Computed values

an O vacancy in amorphous InGaZnO4 of low density (4.75 g/cm³), 168-atom sample no. 2, Fermi level at the conduction band minimum, against ½O2 | DFT-HSE06 (remark: a learned potential made the glass; not checked against measurements; the highest saddle's energy is only estimated) | combined formation (lowest) and long-range migration energy, E_f + Eb, in the +2 charge state: 4.77 eV